Within PBE, GeO<sub>10</sub>SnW<sub>2</sub> (Pm) (remark: doubtful: the cell and its end members may not have kept one structure) is found to have a formation energy referenced to the Pmc21 phases of SnWO<sub>5</sub> and GeWO<sub>5</sub> of 28.97 meV atom⁻¹.